a 3-layer stack of α-In2Se3 (fourfold side down) in AbBcA CbBaC AbBcA stacking (sites lettered from the bottom, anions in capitals) was studied in r2SCAN+rVV10 (remark: not checked against measurements; rough, as the gap is nearly or fully closed), where its atom-averaged electrostatic potential of layer 2 minus that of layer 1 (counting from the bottom) equals -862.1 mV, its number of electrons transferred per unit area from layer 1 to layer 2 above it equals -11.16 ×10¹² cm⁻², its atom-averaged electrostatic potential of layer 3 minus that of layer 2 (counting from the bottom) equals -837.8 mV and its number of electrons transferred per unit area from layer 2 to layer 3 above it equals -11.87 ×10¹² cm⁻².
Within optB86b-vdW, a 3-layer stack of GaSe in AbbA CaaC AccA stacking (sites lettered from the bottom, anions in capitals) (remark: not checked against measurements) is found to have an atom-averaged electrostatic potential of layer 2 minus that of layer 1 (counting from the bottom) of 34.5 mV and an atom-averaged electrostatic potential of layer 3 minus that of layer 2 (counting from the bottom) of -10.8 mV.
6 ML WSe2 with layer sequence (AbA)(BcB)(CaC)(AbA)(BcB)(CaC) (sites lettered from the bottom, anions in capitals) was studied in rev-vdW-DF2 (remark: not checked against measurements), where its atom-averaged electrostatic potential of layer 2 minus that of layer 1 (counting from the bottom) equals -42.8 mV, its atom-averaged electrostatic potential of layer 3 minus that of layer 2 (counting from the bottom) equals -53.4 mV, its atom-averaged electrostatic potential of layer 4 minus that of layer 3 (counting from the bottom) equals -53.3 mV, its atom-averaged electrostatic potential of layer 5 minus that of layer 4 (counting from the bottom) equals -53.5 mV and its atom-averaged electrostatic potential of layer 6 minus that of layer 5 (counting from the bottom) equals -62.1 mV.
a 6-layer stack of H-MoTe2 in AbA BcB CaC AbA BcB CaC stacking (sites lettered from the bottom, anions in capitals) was studied in optB86b-vdW (remark: not checked against measurements), where its atom-averaged electrostatic potential of layer 2 minus that of layer 1 (counting from the bottom) equals -46.7 mV, its atom-averaged electrostatic potential of layer 3 minus that of layer 2 (counting from the bottom) equals -57.0 mV, its atom-averaged electrostatic potential of layer 4 minus that of layer 3 (counting from the bottom) equals -56.9 mV, its atom-averaged electrostatic potential of layer 5 minus that of layer 4 (counting from the bottom) equals -56.9 mV and its atom-averaged electrostatic potential of layer 6 minus that of layer 5 (counting from the bottom) equals -63.5 mV.
a stack of α-In2Se3-type In2S3 (fourfold side down), α-In2Se3-type In2S3 (fourfold side down) and α-In2Se3-type In2S3 (fourfold side up) (bottom to top) in AbBcA BaAcB AcBbA stacking (sites lettered from the bottom, anions in capitals) was studied in LDA (remark: not checked against measurements; rough, as the gap is nearly or fully closed), where its atom-averaged electrostatic potential of layer 2 minus that of layer 1 (counting from the bottom) equals -1199.7 mV and its atom-averaged electrostatic potential of layer 3 minus that of layer 2 (counting from the bottom) equals 83.1 mV.
Within optB86b-vdW, few-layer WS2 (5 layers, stacked AbA CaC AbA CaC AbA) (sites lettered from the bottom, anions in capitals) (remark: not checked against measurements) is found to have an atom-averaged electrostatic potential of layer 2 minus that of layer 1 (counting from the bottom) of 63.8 mV, an atom-averaged electrostatic potential of layer 3 minus that of layer 2 (counting from the bottom) of -56.1 mV, an atom-averaged electrostatic potential of layer 4 minus that of layer 3 (counting from the bottom) of 56.1 mV and an atom-averaged electrostatic potential of layer 5 minus that of layer 4 (counting from the bottom) of -63.8 mV.
Within rev-vdW-DF2 with spin-orbit coupling, a 4-layer MoSe2 slab with an AbA-CaC-AcA-CbC stacking sequence (sites lettered from the bottom, anions in capitals) (remark: not checked against measurements) is found to have an atom-averaged electrostatic potential of layer 2 minus that of layer 1 (counting from the bottom) of 61.5 mV, an atom-averaged electrostatic potential of layer 3 minus that of layer 2 (counting from the bottom) of 0.0 mV and an atom-averaged electrostatic potential of layer 4 minus that of layer 3 (counting from the bottom) of -61.5 mV.
a 7-layer MoS2 slab with the stacking sequence AbA-BcB-CaC-AbA-BcB-CaC-AbA (sites lettered from the bottom, anions in capitals) was studied in optB86b-vdW (remark: not checked against measurements), where its atom-averaged electrostatic potential of layer 2 minus that of layer 1 (counting from the bottom) equals -50.2 mV, its atom-averaged electrostatic potential of layer 3 minus that of layer 2 (counting from the bottom) equals -59.2 mV, its atom-averaged electrostatic potential of layer 4 minus that of layer 3 (counting from the bottom) equals -59.4 mV, its atom-averaged electrostatic potential of layer 5 minus that of layer 4 (counting from the bottom) equals -59.4 mV, its atom-averaged electrostatic potential of layer 6 minus that of layer 5 (counting from the bottom) equals -59.4 mV and its atom-averaged electrostatic potential of layer 7 minus that of layer 6 (counting from the bottom) equals -66.6 mV.